Relaxed structures from a DFT study of Ag substituting for Co at the coincidence interface of Si-terminated CoSi2(111) with Ta-terminated WC-type TaN(0001)

They can include metastable forms and reference structures, such as a clean host or a free molecule. Learned potentials proposed many of the starting structures, and made any amorphous part.

A periodic cell (AgCo34N36Si70Ta48), relaxed in r2SCAN with the first 45 atoms held:
189
Lattice="9.3964 3.255 0 -7.5171 6.51 0 -0.1639 0.9145 26.5371" pbc="T T T"
Si 1.687 0.742 0.128
Si -0.131 4.011 0.103
Si 3.576 4.045 0.129
Si 7.318 3.988 0.099
Si -3.946 4.058 0.101
Si -2.024 7.272 0.135
Si 1.707 7.274 0.096
N 1.868 2.199 21.622
N -0.972 2.737 21.575
N 6.531 3.838 21.599
N 3.727 4.382 21.619
N 0.939 4.903 21.608
N -1.88 5.462 21.583
N -4.708 6.033 21.604
N 5.61 6.568 21.572
N -2.832 8.194 21.626
N 2.803 7.103 21.67
N -0.011 7.632 21.677
N 1.852 9.805 21.669
Ta 0.573 3.221 23.025
Ta 5.259 4.99 23.018
Ta -3.072 6.56 23.031
Ta -2.212 3.837 23.082
Ta 8.086 4.396 23.073
Ta 2.438 5.461 23.113
Ta -0.325 5.97 23.085
Ta -5.94 7.055 23.11
Ta 4.397 7.661 23.074
Ta -1.253 8.77 23.114
Ta 3.425 2.756 23.169
Ta 1.547 8.18 23.328
Si 5.187 3.729 25.204
Si 1.699 3.808 25.207
Si 3.328 7.011 25.234
Si -0.369 7.232 25.238
Si -4.138 7.261 25.209
Si 1.672 10.322 25.232
Si -2.219 3.852 25.54
Co -0.35 2.758 25.626
Co -2.204 6.015 25.647
Co 5.301 6.028 25.629
Co -5.937 5.936 25.697
Co 1.456 6.027 25.702
Co -0.284 9.345 25.703
Co 3.421 2.764 26.134
Si -0.186 1.843 1.563
Si -5.82 5.099 1.574
Si -2.049 5.111 1.57
Si 1.69 5.11 1.578
Si 5.45 5.119 1.563
Si -0.175 8.371 1.578
Si 3.574 1.851 1.785
Co -3.933 4.026 2.331
Co -0.185 4.014 2.336
Co 7.328 4.036 2.332
Co 1.693 7.277 2.335
Co 1.662 0.744 2.367
Co 3.575 4.059 2.365
Co -2.026 7.263 2.373
Si -2.065 2.944 3.132
Si 1.684 2.938 3.132
Si 5.462 2.95 3.134
Si -3.938 6.185 3.134
Si -0.163 6.174 3.14
Si 3.578 6.221 3.115
Si 1.664 9.439 3.132
Si -3.949 4.033 4.639
Si -0.199 4.028 4.647
Si 7.316 4.043 4.641
Si 1.671 7.283 4.642
Si 1.677 0.767 4.66
Si 3.561 4.022 4.66
Si -2.071 7.29 4.667
Co 1.68 2.931 5.412
Co -2.079 2.958 5.428
Co 5.447 2.951 5.417
Co -3.944 6.206 5.417
Co -0.207 6.197 5.431
Co 3.558 6.194 5.385
Co 1.663 9.457 5.411
Si 1.678 5.106 6.145
Si 3.559 8.37 6.098
Si -0.209 1.864 6.171
Si 3.565 1.864 6.182
Si -2.08 5.116 6.217
Si 5.44 5.123 6.178
Si -0.205 8.369 6.186
Si 1.654 2.934 7.689
Si -2.112 2.975 7.71
Si 5.441 2.969 7.682
Si -3.925 6.232 7.69
Si -0.24 6.198 7.711
Si 3.559 6.174 7.653
Si 1.658 9.474 7.68
Co 1.656 5.094 8.436
Co 3.606 8.347 8.363
Co -0.253 1.884 8.495
Co 3.587 1.901 8.505
Co 5.421 5.126 8.504
Co -0.238 8.386 8.51
Co -2.1 5.121 8.571
Si 1.705 7.289 9.012
Si -5.85 7.275 9.06
Si 3.531 4.059 9.178
Si -3.955 4.032 9.29
Si -0.231 4.044 9.295
Si 7.292 4.041 9.255
Si -2.102 7.27 9.296
Si 1.484 5.31 10.632
Si 3.614 8.372 10.589
Si 3.517 1.761 10.726
Si -0.276 1.896 10.726
Si 5.474 5.17 10.727
Si -0.412 8.444 10.746
Si -2.135 5.127 10.863
Co 1.593 7.553 11.197
Co -5.912 7.244 11.276
Co 7.171 3.985 11.727
Co -3.975 3.925 11.81
Co -0.209 4.166 11.779
Ag 3.325 4.299 11.89
Co -2.231 7.242 11.869
Si -0.082 6.492 12.109
Si -2.012 2.832 12.212
Si 5.272 2.94 12.166
Si 1.695 9.587 12.229
Si 1.54 2.62 12.312
Si -4.266 6.143 12.272
Si 3.248 6.727 12.345
Ta 5.343 4.938 14.195
Ta 3.457 2.761 14.341
Ta 8.118 4.37 14.342
Ta -5.971 7.111 14.259
Ta 1.575 8.087 14.313
Ta -1.209 8.695 14.349
Ta 0.544 3.323 14.443
Ta -2.211 3.895 14.424
Ta 2.474 5.423 14.436
Ta 4.425 7.661 14.406
Ta -0.367 5.964 14.456
Ta -3.1 6.576 14.45
N 1.866 2.212 15.807
N 6.564 3.842 15.785
N 3.76 4.375 15.807
N -4.711 6.026 15.833
N 5.62 6.546 15.83
N 2.814 7.08 15.837
N 1.867 9.789 15.785
N -0.977 2.745 15.864
N 0.927 4.918 15.91
N -1.908 5.479 15.923
N 0.005 7.625 15.857
N -2.811 8.193 15.852
Ta 5.311 4.92 17.244
Ta 3.435 2.752 17.267
Ta 0.612 3.287 17.297
Ta -2.212 3.832 17.296
Ta 8.13 4.372 17.263
Ta 2.497 5.464 17.296
Ta -0.323 6.011 17.318
Ta -3.152 6.56 17.303
Ta -5.97 7.092 17.257
Ta 4.365 7.636 17.282
Ta 1.556 8.179 17.279
Ta -1.26 8.725 17.275
N 1.87 2.203 18.725
N -0.96 2.741 18.728
N 6.56 3.837 18.713
N 3.745 4.377 18.722
N 0.931 4.922 18.742
N -1.892 5.467 18.741
N -4.722 6.012 18.727
N 5.616 6.548 18.718
N 2.799 7.098 18.744
N -0.007 7.643 18.747
N -2.832 8.19 18.733
N 1.863 9.8 18.731
Ta 3.429 2.754 20.189
Ta 0.613 3.29 20.171
Ta -2.211 3.837 20.167
Ta 8.121 4.37 20.175
Ta 5.303 4.922 20.156
Ta 2.492 5.469 20.195
Ta -0.32 6.01 20.195
Ta -3.148 6.558 20.174
Ta -5.972 7.093 20.186
Ta 4.362 7.645 20.18
Ta 1.549 8.18 20.234
Ta -1.268 8.721 20.191

A periodic cell (AgCo34N36Si70Ta48), relaxed in r2SCAN with the first 45 atoms held:
189
Lattice="9.3964 3.255 0 -7.5171 6.51 0 -0.1639 0.9145 26.5371" pbc="T T T"
Si 1.687 0.742 0.128
Si -0.131 4.011 0.103
Si 3.576 4.045 0.129
Si 7.318 3.988 0.099
Si -3.946 4.058 0.101
Si -2.024 7.272 0.135
Si 1.707 7.274 0.096
N 1.868 2.199 21.622
N -0.972 2.737 21.575
N 6.531 3.838 21.599
N 3.727 4.382 21.619
N 0.939 4.903 21.608
N -1.88 5.462 21.583
N -4.708 6.033 21.604
N 5.61 6.568 21.572
N -2.832 8.194 21.626
N 2.803 7.103 21.67
N -0.011 7.632 21.677
N 1.852 9.805 21.669
Ta 0.573 3.221 23.025
Ta 5.259 4.99 23.018
Ta -3.072 6.56 23.031
Ta -2.212 3.837 23.082
Ta 8.086 4.396 23.073
Ta 2.438 5.461 23.113
Ta -0.325 5.97 23.085
Ta -5.94 7.055 23.11
Ta 4.397 7.661 23.074
Ta -1.253 8.77 23.114
Ta 3.425 2.756 23.169
Ta 1.547 8.18 23.328
Si 5.187 3.729 25.204
Si 1.699 3.808 25.207
Si 3.328 7.011 25.234
Si -0.369 7.232 25.238
Si -4.138 7.261 25.209
Si 1.672 10.322 25.232
Si -2.219 3.852 25.54
Co -0.35 2.758 25.626
Co -2.204 6.015 25.647
Co 5.301 6.028 25.629
Co -5.937 5.936 25.697
Co 1.456 6.027 25.702
Co -0.284 9.345 25.703
Co 3.421 2.764 26.134
Si -0.226 1.907 1.566
Si -5.858 5.163 1.577
Si -2.092 5.175 1.573
Si 1.654 5.179 1.578
Si 5.41 5.188 1.567
Si -0.215 8.436 1.581
Si 3.519 1.949 1.785
Co -3.979 4.106 2.337
Co -0.23 4.093 2.331
Co 7.281 4.11 2.333
Co 1.651 7.358 2.338
Co 1.616 0.825 2.367
Co 3.531 4.153 2.378
Co -2.082 7.344 2.365
Si -2.116 3.032 3.123
Si 1.632 3.035 3.129
Si 5.408 3.042 3.13
Si -3.994 6.282 3.135
Si -0.214 6.267 3.116
Si 3.525 6.319 3.145
Si 1.614 9.531 3.132
Si -0.301 4.196 4.64
Si 7.215 4.208 4.647
Si 1.577 7.457 4.647
Si 1.572 0.946 4.666
Si -4.057 4.21 4.651
Si 3.451 4.222 4.674
Si -2.183 7.462 4.663
Co -2.185 3.136 5.414
Co 1.569 3.123 5.404
Co 5.327 3.136 5.41
Co -4.065 6.394 5.419
Co -0.309 6.374 5.393
Co 3.451 6.408 5.432
Co 1.565 9.637 5.415
Si -0.319 8.559 6.149
Si -0.32 2.057 6.169
Si 3.44 2.067 6.184
Si -2.196 5.314 6.178
Si 1.567 5.309 6.157
Si 5.326 5.318 6.167
Si 3.449 8.582 6.174
Si -2.267 3.248 7.702
Si 1.494 3.216 7.678
Si 5.243 3.238 7.687
Si -4.101 6.498 7.694
Si -0.371 6.46 7.673
Si 3.392 6.499 7.709
Si 1.475 9.741 7.693
Co -0.425 8.634 8.443
Co -0.411 2.171 8.483
Co 3.375 2.181 8.5
Co -2.249 5.432 8.5
Co 1.499 5.37 8.456
Co 5.258 5.412 8.47
Co -5.994 5.47 8.487
Si 1.499 7.581 9.082
Si 1.482 1.128 9.176
Si -4.12 4.332 9.233
Si 7.1 4.289 9.208
Si -0.4 4.367 9.28
Si 3.383 4.369 9.262
Si -2.292 7.585 9.277
Si -0.635 2.309 10.661
Si 3.404 2.305 10.718
Si 1.451 5.524 10.665
Si 5.231 5.474 10.722
Si 3.386 8.644 10.69
Si -0.483 8.679 10.684
Si -2.299 5.499 10.766
Co 1.479 7.655 11.305
Co 7.091 4.257 11.587
Co -4.138 4.391 11.58
Co 3.433 4.477 11.697
Co -0.546 4.418 11.78
Co -2.462 7.637 11.751
Ag 1.285 1.536 11.904
Si 5.208 3.276 12.146
Si -2.387 3.082 12.162
Si 3.271 6.681 12.243
Si -0.408 6.758 12.169
Si -4.366 6.481 12.274
Si 1.374 9.588 12.258
Si 1.53 3.936 12.395
Ta 3.452 2.68 14.215
Ta 8.136 4.345 14.342
Ta 5.374 4.89 14.26
Ta 1.58 8.022 14.301
Ta -1.22 8.621 14.285
Ta 2.571 5.36 14.393
Ta -3.058 6.508 14.409
Ta -5.965 7.004 14.428
Ta 4.449 7.622 14.356
Ta 0.574 3.2 14.469
Ta -2.156 3.845 14.455
Ta -0.28 5.866 14.465
N 1.898 2.152 15.833
N 6.577 3.794 15.785
N 3.795 4.306 15.785
N -4.675 5.973 15.847
N 5.644 6.508 15.84
N 2.848 7.03 15.814
N 0.016 7.574 15.826
N -2.791 8.145 15.794
N 1.861 9.738 15.817
N -0.959 2.698 15.898
N 0.975 4.849 15.89
N -1.857 5.442 15.918
Ta 3.458 2.712 17.247
Ta 5.328 4.881 17.245
Ta 0.636 3.247 17.306
Ta -2.193 3.802 17.305
Ta 8.141 4.332 17.275
Ta 2.52 5.423 17.283
Ta -0.297 5.974 17.312
Ta -3.126 6.522 17.291
Ta -5.95 7.051 17.284
Ta 4.388 7.597 17.275
Ta 1.57 8.136 17.273
Ta -1.244 8.687 17.253
N 1.888 2.178 18.729
N -0.946 2.715 18.733
N 6.57 3.807 18.713
N 3.758 4.347 18.716
N 0.948 4.896 18.74
N -1.878 5.445 18.74
N -4.703 5.984 18.729
N 5.627 6.524 18.719
N 2.813 7.07 18.736
N 0.005 7.618 18.74
N -2.817 8.164 18.72
N 1.872 9.769 18.738
Ta 3.437 2.74 20.185
Ta 0.621 3.276 20.173
Ta -2.204 3.824 20.169
Ta 8.127 4.356 20.179
Ta 5.308 4.907 20.155
Ta 2.499 5.455 20.191
Ta -0.312 5.997 20.192
Ta -3.14 6.545 20.171
Ta -5.965 7.079 20.191
Ta 4.368 7.631 20.179
Ta 1.555 8.165 20.232
Ta -1.261 8.706 20.186

A slab (AgCo34N36Si70Ta48), relaxed in r2SCAN with the first 45 atoms held:
189
Lattice="9.3964 3.255 0 -7.5171 6.51 0 0 0 37.41" pbc="T T F"
N -0.974 2.744 13.722
N -3.788 3.32 13.722
N 6.529 3.841 13.749
N 0.934 4.908 13.749
N -1.882 5.469 13.722
N -4.71 6.039 13.749
N -0.03 0.044 13.817
N 4.682 1.687 13.768
N 1.865 2.205 13.768
N 3.722 4.386 13.768
N 2.799 7.108 13.817
N -0.016 7.635 13.817
Ta -1.312 1.146 15.223
Ta 0.571 3.227 15.17
Ta -2.215 3.844 15.227
Ta -5.002 4.412 15.223
Ta 5.255 4.995 15.17
Ta -0.329 5.974 15.223
Ta -3.073 6.565 15.17
Ta 1.574 0.55 15.258
Ta 6.261 2.263 15.258
Ta 3.423 2.759 15.314
Ta 2.434 5.465 15.258
Ta 1.544 8.184 15.473
Si -0.207 0.553 17.38
Si 5.188 3.728 17.352
Si 1.702 3.803 17.352
Si 3.328 7.006 17.38
Si -0.368 7.228 17.38
Si -4.138 7.257 17.352
Si -2.215 3.844 17.686
Co -0.345 2.753 17.779
Co 7.234 2.831 17.846
Co -5.937 5.933 17.846
Co -2.204 6.009 17.779
Co 1.456 6.023 17.846
Co 5.302 6.026 17.779
Co 3.423 2.759 18.279
Si 1.526 1.652 18.813
Si -0.294 4.922 18.784
Si 7.155 4.897 18.784
Si -4.108 4.968 18.784
Si 3.413 4.956 18.813
Si -2.187 8.18 18.813
Si 1.544 8.184 18.778
Ag 0.92 4.93 4.273
Ta 1.541 0.586 6.507
Ta -1.275 1.126 6.506
Ta 6.239 2.218 6.507
Ta 3.423 2.76 6.496
Ta 0.599 3.274 6.501
Ta -2.214 3.845 6.491
Ta -5.031 4.388 6.505
Ta 5.305 4.931 6.503
Ta 2.51 5.482 6.505
Ta -0.356 6.034 6.503
Ta -3.157 6.56 6.503
Ta 1.544 8.184 6.503
N -0.023 0.04 7.982
N 4.673 1.679 7.977
N 1.859 2.209 7.979
N -0.966 2.752 7.976
N -3.778 3.304 7.974
N 6.555 3.843 7.981
N 3.742 4.387 7.979
N 0.918 4.93 7.966
N -1.908 5.475 7.976
N -4.722 6.015 7.981
N 2.8 7.106 7.983
N -0.024 7.649 7.984
Ta 1.542 0.588 9.414
Ta -1.275 1.129 9.411
Ta 6.242 2.217 9.414
Ta 3.422 2.76 9.409
Ta 0.605 3.302 9.403
Ta -2.214 3.845 9.4
Ta -5.035 4.388 9.411
Ta 5.302 4.93 9.407
Ta 2.482 5.473 9.41
Ta -0.333 6.015 9.407
Ta -3.155 6.559 9.407
Ta 1.543 8.183 9.424
N -0.024 0.04 10.881
N 4.677 1.679 10.867
N 1.859 2.214 10.866
N -0.964 2.755 10.857
N -3.783 3.306 10.858
N 6.554 3.842 10.863
N 3.731 4.386 10.866
N 0.92 4.93 10.86
N -1.896 5.473 10.857
N -4.722 6.016 10.863
N 2.792 7.103 10.88
N -0.017 7.643 10.88
Ta 1.541 0.589 12.332
Ta -1.28 1.123 12.321
Ta 6.244 2.214 12.332
Ta 3.423 2.759 12.331
Ta 0.607 3.297 12.303
Ta -2.215 3.844 12.299
Ta -5.039 4.396 12.321
Ta 5.297 4.929 12.305
Ta 2.484 5.475 12.33
Ta -0.325 6.014 12.32
Ta -3.152 6.562 12.305
Ta 1.544 8.184 12.376
Si -0.339 2.749 20.259
Si 7.19 2.762 20.269
Si -5.971 6.006 20.269
Si -2.202 6.014 20.259
Si 1.538 6.019 20.268
Si 5.298 6.024 20.26
Si 3.425 2.76 20.471
Co -4.085 4.933 21.032
Co -0.335 4.921 21.028
Co 7.178 4.934 21.03
Co 1.545 8.185 21.038
Co 1.51 1.653 21.071
Co 3.423 4.972 21.07
Co -2.179 8.162 21.069
Si -0.361 0.578 21.847
Si -2.213 3.844 21.83
Si 1.538 3.847 21.842
Si 5.309 3.849 21.839
Si -4.092 7.09 21.846
Si -0.311 7.08 21.841
Si 3.428 7.129 21.847
Si -0.332 4.927 23.349
Si 1.548 1.673 23.38
Si -4.09 4.928 23.356
Si 3.427 4.935 23.377
Si 7.182 4.932 23.352
Si -2.205 8.182 23.377
Si 1.545 8.189 23.363
Co -0.338 0.595 24.14
Co -2.21 3.843 24.123
Co 1.547 3.847 24.13
Co 5.307 3.844 24.125
Co -4.085 7.094 24.139
Co -0.328 7.091 24.131
Co 3.423 7.106 24.141
Si -0.333 2.761 24.897
Si 3.427 2.757 24.892
Si 7.184 2.756 24.887
Si -5.973 6.018 24.89
Si -2.209 6.008 24.897
Si 1.549 6.013 24.902
Si 5.304 6.015 24.883
Si -0.332 0.603 26.445
Si -2.218 3.844 26.417
Si 1.553 3.833 26.419
Si 5.308 3.841 26.427
Si -4.073 7.089 26.443
Si -0.32 7.101 26.421
Si 3.415 7.091 26.446
Co -0.337 2.782 27.212
Co 3.428 2.756 27.192
Co 7.187 2.752 27.189
Co -5.968 6.014 27.187
Co -2.181 6.005 27.213
Co 1.534 5.991 27.216
Co 5.309 6.013 27.187
Si 1.546 1.664 27.963
Si -4.092 4.935 27.956
Si -0.327 4.925 27.982
Si 3.44 4.924 27.965
Si 7.183 4.916 27.958
Si -2.214 8.188 27.964
Si 1.559 8.18 27.961
Si 3.441 2.748 29.484
Si -0.341 2.802 29.497
Si 7.191 2.767 29.483
Si -5.966 6.011 29.489
Si -2.163 6.005 29.495
Si 1.521 5.976 29.498
Si 5.296 6.006 29.482
Co -4.036 4.97 30.249
Co 1.488 1.689 30.256
Co 3.406 4.942 30.26
Co 7.215 4.938 30.251
Co 1.566 8.115 30.254
Co -2.208 8.15 30.258
Si -0.338 0.512 30.889
Si -2.313 3.78 30.907
Si 1.658 3.775 30.915
Si 5.31 3.841 30.898
Si -4.146 7.141 30.892
Si 3.5 7.127 30.89
Si -0.325 7.219 30.915

A slab (AgCo34N36Si70Ta48), relaxed in r2SCAN with the first 45 atoms held:
189
Lattice="9.3964 3.255 0 -7.5171 6.51 0 0 0 37.41" pbc="T T F"
N -0.974 2.744 13.722
N -3.788 3.32 13.722
N 6.529 3.841 13.749
N 0.934 4.908 13.749
N -1.882 5.469 13.722
N -4.71 6.039 13.749
N -0.03 0.044 13.817
N 4.682 1.687 13.768
N 1.865 2.205 13.768
N 3.722 4.386 13.768
N 2.799 7.108 13.817
N -0.016 7.635 13.817
Ta -1.312 1.146 15.223
Ta 0.571 3.227 15.17
Ta -2.215 3.844 15.227
Ta -5.002 4.412 15.223
Ta 5.255 4.995 15.17
Ta -0.329 5.974 15.223
Ta -3.073 6.565 15.17
Ta 1.574 0.55 15.258
Ta 6.261 2.263 15.258
Ta 3.423 2.759 15.314
Ta 2.434 5.465 15.258
Ta 1.544 8.184 15.473
Si -0.207 0.553 17.38
Si 5.188 3.728 17.352
Si 1.702 3.803 17.352
Si 3.328 7.006 17.38
Si -0.368 7.228 17.38
Si -4.138 7.257 17.352
Si -2.215 3.844 17.686
Co -0.345 2.753 17.779
Co 7.234 2.831 17.846
Co -5.937 5.933 17.846
Co -2.204 6.009 17.779
Co 1.456 6.023 17.846
Co 5.302 6.026 17.779
Co 3.423 2.759 18.279
Si 1.526 1.652 18.813
Si -0.294 4.922 18.784
Si 7.155 4.897 18.784
Si -4.108 4.968 18.784
Si 3.413 4.956 18.813
Si -2.187 8.18 18.813
Si 1.544 8.184 18.778
Ag -2.526 2.213 4.223
Ta 1.542 0.589 6.507
Ta -1.267 1.123 6.498
Ta 6.241 2.208 6.5
Ta 3.423 2.76 6.505
Ta 0.612 3.305 6.496
Ta -2.212 3.856 6.493
Ta -5.041 4.393 6.498
Ta 5.292 4.925 6.496
Ta 2.484 5.472 6.507
Ta -0.335 6.016 6.505
Ta -3.154 6.557 6.503
Ta 1.544 8.185 6.512
N -0.017 0.041 7.984
N 4.677 1.674 7.978
N 1.859 2.217 7.978
N -0.957 2.76 7.973
N -3.786 3.306 7.973
N 6.554 3.839 7.976
N 3.729 4.385 7.979
N 0.92 4.93 7.978
N -1.899 5.48 7.977
N -4.723 6.016 7.978
N 2.794 7.102 7.983
N -0.021 7.642 7.983
Ta 1.543 0.589 9.414
Ta -1.275 1.13 9.407
Ta 6.243 2.217 9.412
Ta 3.423 2.759 9.411
Ta 0.604 3.301 9.405
Ta -2.215 3.844 9.398
Ta -5.035 4.387 9.409
Ta 5.301 4.929 9.403
Ta 2.483 5.474 9.414
Ta -0.333 6.015 9.411
Ta -3.154 6.558 9.406
Ta 1.543 8.184 9.425
N -0.024 0.042 10.88
N 4.678 1.679 10.867
N 1.86 2.214 10.867
N -0.964 2.755 10.856
N -3.784 3.306 10.856
N 6.554 3.842 10.861
N 3.732 4.386 10.867
N 0.92 4.93 10.863
N -1.897 5.472 10.858
N -4.722 6.016 10.863
N 2.793 7.104 10.881
N -0.017 7.643 10.881
Ta 1.541 0.589 12.331
Ta -1.28 1.123 12.32
Ta 6.244 2.214 12.331
Ta 3.423 2.759 12.331
Ta 0.607 3.297 12.304
Ta -2.215 3.844 12.298
Ta -5.038 4.396 12.32
Ta 5.297 4.929 12.304
Ta 2.485 5.475 12.332
Ta -0.325 6.014 12.321
Ta -3.152 6.562 12.304
Ta 1.544 8.184 12.376
Si -0.339 2.749 20.259
Si 7.189 2.762 20.269
Si -5.971 6.006 20.269
Si -2.203 6.014 20.259
Si 1.538 6.019 20.268
Si 5.298 6.024 20.26
Si 3.424 2.76 20.471
Co -4.086 4.933 21.032
Co -0.336 4.921 21.028
Co 7.178 4.934 21.03
Co 1.545 8.185 21.038
Co 1.509 1.653 21.071
Co 3.423 4.972 21.07
Co -2.179 8.162 21.069
Si -0.361 0.578 21.847
Si -2.213 3.844 21.83
Si 1.537 3.847 21.842
Si 5.309 3.849 21.839
Si -4.092 7.09 21.847
Si -0.311 7.08 21.841
Si 3.428 7.129 21.847
Si -0.332 4.927 23.349
Si 1.547 1.673 23.381
Si -4.091 4.928 23.357
Si 3.426 4.935 23.377
Si 7.182 4.932 23.352
Si -2.205 8.182 23.377
Si 1.544 8.189 23.363
Co -0.339 0.595 24.14
Co -2.211 3.843 24.123
Co 1.547 3.847 24.13
Co 5.306 3.844 24.125
Co -4.086 7.093 24.139
Co -0.328 7.091 24.131
Co 3.422 7.106 24.141
Si -0.333 2.761 24.897
Si 3.426 2.757 24.892
Si 7.183 2.756 24.887
Si -5.973 6.018 24.891
Si -2.21 6.008 24.897
Si 1.548 6.013 24.902
Si 5.304 6.015 24.883
Si -0.332 0.603 26.445
Si -2.219 3.844 26.418
Si 1.553 3.833 26.419
Si 5.307 3.841 26.427
Si -4.073 7.09 26.443
Si -0.321 7.101 26.422
Si 3.414 7.091 26.446
Co -0.337 2.782 27.212
Co 3.427 2.756 27.192
Co 7.187 2.752 27.189
Co -5.969 6.014 27.187
Co -2.182 6.005 27.213
Co 1.534 5.991 27.216
Co 5.308 6.013 27.187
Si 1.546 1.664 27.963
Si -4.093 4.935 27.957
Si -0.327 4.925 27.982
Si 3.439 4.924 27.965
Si 7.183 4.916 27.958
Si -2.215 8.188 27.964
Si 1.559 8.18 27.961
Si 3.44 2.748 29.484
Si -0.342 2.802 29.497
Si 7.191 2.767 29.483
Si -5.966 6.011 29.49
Si -2.164 6.005 29.495
Si 1.521 5.976 29.498
Si 5.296 6.006 29.482
Co -4.036 4.97 30.25
Co 1.487 1.689 30.256
Co 3.405 4.942 30.26
Co 7.214 4.938 30.251
Co 1.566 8.116 30.254
Co -2.208 8.151 30.259
Si -0.339 0.512 30.889
Si -2.313 3.78 30.907
Si 1.657 3.775 30.915
Si 5.309 3.841 30.898
Si -4.146 7.141 30.892
Si 3.5 7.127 30.89
Si -0.325 7.219 30.915

A slab (AgCo34N36Si70Ta48), relaxed in r2SCAN with the first 45 atoms held:
189
Lattice="9.3964 3.255 0 -7.5171 6.51 0 0 0 37.41" pbc="T T F"
N -0.974 2.744 13.722
N -3.788 3.32 13.722
N 6.529 3.841 13.749
N 0.934 4.908 13.749
N -1.882 5.469 13.722
N -4.71 6.039 13.749
N -0.03 0.044 13.817
N 4.682 1.687 13.768
N 1.865 2.205 13.768
N 3.722 4.386 13.768
N 2.799 7.108 13.817
N -0.016 7.635 13.817
Ta -1.312 1.146 15.223
Ta 0.571 3.227 15.17
Ta -2.215 3.844 15.227
Ta -5.002 4.412 15.223
Ta 5.255 4.995 15.17
Ta -0.329 5.974 15.223
Ta -3.073 6.565 15.17
Ta 1.574 0.55 15.258
Ta 6.261 2.263 15.258
Ta 3.423 2.759 15.314
Ta 2.434 5.465 15.258
Ta 1.544 8.184 15.473
Si -0.207 0.553 17.38
Si 5.188 3.728 17.352
Si 1.702 3.803 17.352
Si 3.328 7.006 17.38
Si -0.368 7.228 17.38
Si -4.138 7.257 17.352
Si -2.215 3.844 17.686
Co -0.345 2.753 17.779
Co 7.234 2.831 17.846
Co -5.937 5.933 17.846
Co -2.204 6.009 17.779
Co 1.456 6.023 17.846
Co 5.302 6.026 17.779
Co 3.423 2.759 18.279
Si 1.526 1.652 18.813
Si -0.294 4.922 18.784
Si 7.155 4.897 18.784
Si -4.108 4.968 18.784
Si 3.413 4.956 18.813
Si -2.187 8.18 18.813
Si 1.544 8.184 18.778
Ta 1.543 0.589 6.506
Ta -1.275 1.131 6.505
Ta 6.243 2.217 6.506
Ta 3.423 2.76 6.504
Ta 0.604 3.302 6.502
Ta -2.215 3.845 6.5
Ta -5.035 4.388 6.505
Ta 5.302 4.929 6.502
Ta 2.483 5.473 6.506
Ta -0.335 6.016 6.505
Ta -3.155 6.558 6.502
Ta 1.544 8.185 6.511
N -0.022 0.045 7.984
N 4.677 1.676 7.98
N 1.858 2.216 7.979
N -0.962 2.758 7.977
N -3.782 3.303 7.977
N 6.555 3.844 7.98
N 3.735 4.387 7.979
N 0.918 4.93 7.98
N -1.901 5.473 7.977
N -4.721 6.015 7.98
N 2.795 7.101 7.984
N -0.02 7.643 7.984
Ta 1.543 0.589 9.412
Ta -1.275 1.13 9.409
Ta 6.243 2.216 9.412
Ta 3.423 2.759 9.409
Ta 0.605 3.301 9.405
Ta -2.215 3.844 9.4
Ta -5.036 4.388 9.409
Ta 5.301 4.929 9.405
Ta 2.483 5.473 9.412
Ta -0.334 6.016 9.409
Ta -3.154 6.558 9.405
Ta 1.544 8.184 9.424
N -0.024 0.041 10.88
N 4.677 1.679 10.866
N 1.86 2.213 10.866
N -0.964 2.755 10.857
N -3.784 3.306 10.857
N 6.554 3.842 10.863
N 3.732 4.386 10.866
N 0.92 4.93 10.862
N -1.897 5.473 10.857
N -4.722 6.017 10.862
N 2.793 7.104 10.88
N -0.017 7.643 10.88
Ta 1.541 0.589 12.331
Ta -1.28 1.123 12.32
Ta 6.244 2.214 12.331
Ta 3.423 2.759 12.331
Ta 0.607 3.297 12.304
Ta -2.215 3.844 12.299
Ta -5.039 4.396 12.32
Ta 5.297 4.929 12.304
Ta 2.485 5.475 12.331
Ta -0.325 6.014 12.32
Ta -3.152 6.562 12.304
Ta 1.544 8.184 12.376
Si -0.339 2.748 20.26
Si 7.189 2.763 20.269
Si -5.971 6.006 20.269
Si -2.203 6.014 20.26
Si 1.539 6.019 20.27
Si 5.298 6.023 20.259
Si 3.425 2.76 20.471
Co -4.086 4.932 21.031
Co -0.335 4.921 21.03
Co 7.177 4.934 21.03
Co 1.545 8.185 21.037
Co 1.51 1.653 21.07
Co 3.423 4.972 21.069
Co -2.179 8.162 21.069
Si -0.361 0.578 21.845
Si -2.214 3.843 21.826
Si 1.538 3.846 21.839
Si 5.309 3.849 21.838
Si -4.092 7.09 21.845
Si -0.31 7.081 21.838
Si 3.427 7.129 21.845
Si 1.547 1.673 23.38
Si -4.089 4.928 23.356
Si -0.331 4.927 23.356
Si 3.428 4.935 23.378
Si 7.183 4.931 23.354
Si -2.206 8.181 23.378
Si 1.546 8.188 23.362
Co -0.338 0.593 24.136
Co -2.21 3.842 24.119
Co 1.549 3.846 24.126
Co 5.307 3.843 24.124
Co -4.088 7.093 24.135
Co -0.328 7.092 24.126
Co 3.425 7.107 24.137
Si -0.332 2.76 24.899
Si 3.428 2.756 24.892
Si 7.183 2.756 24.887
Si -5.973 6.017 24.895
Si -2.21 6.009 24.899
Si 1.55 6.014 24.903
Si 5.304 6.014 24.882
Si -0.331 0.599 26.442
Si -2.213 3.843 26.416
Si 1.552 3.837 26.417
Si 5.308 3.84 26.425
Si -4.076 7.09 26.44
Si -0.323 7.097 26.419
Si 3.418 7.093 26.442
Co 7.187 2.745 27.187
Co -0.332 2.776 27.214
Co 3.422 2.759 27.19
Co -5.969 6.013 27.191
Co -2.188 6.003 27.214
Co 1.538 5.997 27.215
Co 5.315 6.015 27.185
Si 1.555 1.66 27.983
Si -4.098 4.929 27.976
Si -0.326 4.925 27.954
Si 3.442 4.919 27.974
Si 7.18 4.915 27.967
Si -2.212 8.191 27.973
Si 1.558 8.187 27.981
Si -0.334 2.685 29.481
Si 3.437 2.749 29.476
Si 7.192 2.763 29.475
Si -5.965 6.01 29.502
Si 1.618 6.041 29.48
Si 5.3 6.007 29.474
Si -2.264 6.054 29.48
Co 1.524 1.672 30.285
Co -4.066 4.944 30.276
Co 3.426 4.929 30.273
Co 7.195 4.925 30.265
Co -2.209 8.173 30.271
Co 1.561 8.154 30.282
Si -0.339 0.544 30.917
Si 5.311 3.839 30.897
Ag -0.321 4.925 30.88
Si -4.116 7.122 30.917
Si 3.473 7.108 30.917
Si -2.463 3.687 31.128
Si 1.819 3.684 31.143
Si -0.329 7.398 31.138
